Crystal, Space group, experiment, Functional, Result
Ac₆AgIn₂, No. 189, -, r2SCAN, density 8.29 g/cm3; E_coh 3.52 eV/atom
TlTe, No. 140, density = 8.42 g/cm³ (tetragonal), r²SCAN+rVV10, density 8.46 g/cm3; E_hull (compound itself excluded from the hull) -2 meV/atom; E_coh 2.70 eV/atom; electronic density of states at the Fermi level N(EF) 0.29 per eV per atom
Pb₂(BO₃)I, No. 150, -, PBE, density 6.03 g/cm3; E_hull (compound itself excluded from the hull) -42 meV/atom; E_coh 4.83 eV/atom
ScIrGe, No. 62, -, r2SCAN, density 10.30 g/cm3; E_hull (compound itself excluded from the hull) -71 meV/atom; E_coh 6.05 eV/atom; electronic density of states at the Fermi level N(EF) 0.24 per eV per atom